- Ta2La3N5Se2 (I4/mmm), (110)-oriented surface, terminated by half a layer of N over La3Ta2NSe2, from the bulk band edges: hybrid DFT (HSE06) ionization potential 5.24 eV
- orthorhombic-I ZrO2 (Pbca), (010)-oriented surface, terminated by O over Zr, O and O, from the bulk band edges: DFT (r2SCAN) ionization potential 7.70 eV
- BiSbSe3 (Pnma), (001) surface, ending in Se over Sb, from the bulk band edges: hybrid DFT (HSE06) ionization potential 5.73 eV
- antifluorite Li2Se (Fm-3m), (110) surface, ending in Li2Se over Li2Se, from the bulk band edges: DFT (r2SCAN) ionization potential 5.49 eV
- Pt3MnO8 (R-3m), (0001)-oriented surface, terminated by 4 O over MnPt3, from the bulk band edges: r2SCAN+rVV10 ionization potential 7.46 eV
- C3H6KO7P (P2_12_12_1), (101)-oriented surface, terminated by H (out of KH) over H (out of HC), HO2 (out of KHO3), KO (out of KHO3), O, C (out of HC), P, C, H, K (out of KH) and H, from the bulk band edges: hybrid DFT (HSE06) ionization potential 6.60 eV
- HfZrO4 (P21), (10-1) surface, ending in 2 O over O, from the bulk band edges: hybrid DFT (HSE06) ionization potential 6.94 eV
- melilite-type Be2Pr2GeO7, (100)-oriented surface, terminated by O over Pr, from the bulk band edges: hybrid DFT (HSE06) (remark: 4f levels left out) ionization potential 6.52 eV
- Zr6O11 (Pmm2), (011)-oriented surface, terminated by O over 2 Zr, from the bulk band edges: hybrid DFT (HSE06) ionization potential 3.70 eV
- Mn2BaAs2 (I4/mmm), (101)-oriented surface, terminated by As over Mn, from the bulk band edges: hybrid DFT (HSE06) ionization potential 4.94 eV
- alpha'-Sr2SiO4 (Pnma), (100) surface, ending in Sr over O, 2 O, Si and Sr2O2, from the bulk band edges: DFT (r2SCAN) ionization potential 5.59 eV
- BaPO3F (P2_1/c), (10-1)-oriented surface, terminated by OF over F, from the bulk band edges: DFT (r2SCAN) ionization potential 6.87 eV